First-principles data

## ordered ZnSe0.5Te0.5 (P3m1, no. 156)
DFT (PBE) results
mean electron mass: 0.08 m_e

## CsLiMn3O6 (C2, no. 5)
DFT (PBEsol) results
remark: doubtful
mean electron mass: 2.68 m_e

## ordered Mo0.5W0.5S2, 2D slab, in-plane εxx = εyy = +6%
GFN1-xTB (tight binding) results
lowest optical phonon at the zone centre (negative if imaginary): 103.7 cm⁻¹

## BaPbTiSnO6 (P4_2/mmc, no. 131)
DFT (PBE) results
density: 7.468 g/cm³
mean distance to the nearest neighbour: 2.175 Å
lattice constant a: 5.757 Å
lattice constant c: 8.145 Å

## Zn6Sb3As (R-3m)
PET-MAD-S 1.6 (machine-learned potential) results
volume: 23.5 Å³/atom

## Si, 2D slab
DFT (PBE) results
mean distance to the nearest neighbour: 2.252 Å
height between the outermost atoms: 0.000 Å
lattice constant a: 3.901 Å
mean distance from the Si site to its 3 nearest neighbours: 2.252 Å

## HfTi6C7 (R-3m, no. 166), pressurized to 4 GPa
DFT (PBE) results
lattice constant a: 3.087 Å
lattice constant c: 52.76 Å
density: 6.290 g/cm³
mean distance to the nearest neighbour: 2.175 Å
shortest distance from Ti to its first shell of neighbours: 2.168 Å
longest distance from Ti to its first shell of neighbours: 2.169 Å

## zinc-blende Sn0.5Ge0.5
PET-OMAD-S (machine-learned potential) results
volume: 28.5 Å³/atom

## InVP2I2 (P-6m2, no. 187), +1% equibiaxial strain in (0001)
PBE+D3(BJ) results
strain normal to the (0001) plane: -0.239 %

## TiGe (F-43m, no. 216)
DFT (PBEsol) results
volume: 23.9 Å³/atom

## Mg3MnNi2 (Fd-3m, no. 227)
DFT (PBE) results
net moment: 0.57 μB/atom

## Zr3Si3N8 (R3), -2.4% biaxial strain in the (0001) plane
DFT (r2SCAN) results
strain normal to the (0001) plane: 1.358 %

## Ag2Mg2CS (P4mm)
AM05 results
energy of formation: 0.18 eV/atom

## Ag3In3Bi2 (Pm, no. 6), pressurized to 1.5 GPa
DFT (PBE) results
computed band gap: 0.00 eV

## YSc2InN4 (R3m, no. 160)
PET-MAD-S 1.6 (machine-learned potential) results
volume: 12.4 Å³/atom

## α-Ga4GeO8, applied [010]–[001] shear of +4.5%
HSE06@PBE results
computed smallest direct gap: 4.091 eV